Q: What does HSE06 give for MoGa2 (Cmcm)?
A: The formation energy is -0.2 eV/atom.

Task: estimate the r2SCAN+rVV10 result for CsLa8Au2Ge2As5Te2 (R3m).
Answer: formation energy -1.5 eV/atom

Task: estimate the r2SCAN result for cubic Li6OTe2 (Fm-3m).
Answer: formation energy -1.4 eV/atom

Task: estimate the HSE06+D3 result for triclinic Au4NbSb4P7F48 (P1).
Answer: formation energy -2.3 eV/atom

Task: estimate the r2SCAN result for Ag7CmV7MoO8F32 (P1).
Answer: formation energy -2.6 eV/atom

Task: estimate the r2SCAN result for monoclinic Ca2AgTaO6 (P2_1/m).
Answer: formation energy -2.5 eV/atom

Task: estimate the r2SCAN result for monoclinic Bi3CrGeVO12 (P2_1/m).
Answer: formation energy -1.8 eV/atom

Task: estimate the r2SCAN result for tetragonal Ti3Ge2Si2Se (I-4m2).
Answer: formation energy -0.7 eV/atom

Task: estimate the optB86b-vdW result for Sn32GeS7F48 (R3).
Answer: formation energy -2.0 eV/atom

Q: What does r2SCAN give for plattnerite (PbO2)?
A: The formation energy is -1.0 eV/atom.
Experiment gives it a formation enthalpy of -274 kJ/mol (298 K).

Task: estimate the r2SCAN result for rhombohedral K3MoO5 (R-3m).
Answer: formation energy -2.0 eV/atom

Task: estimate the r2SCAN result for NiPd4 (I4/mmm).
Answer: formation energy 0.0 eV/atom